Task: estimate the r²SCAN+D3(BJ) result for C3H3BrN2O3 (P21/m).
Answer: effective mass of electrons 4.55 mₑ